DFT results

When Ga_As near the Al2O3/cation-terminated In0.5Ga0.5As(001) interface (5.0 Å deep in In0.5Ga0.5As, measured from interface 1 (upper cation-terminated (001) face of In0.5Ga0.5As against Al2O3), 2 Ga + 2 In neighbours) is calculated with HISS (remark: one site in one model; one charge is only metastable; the same calculation in HSE06 missed its lab check), the transition level above valence band of In0.5Ga0.5As (-1/-2) is 0.91 eV.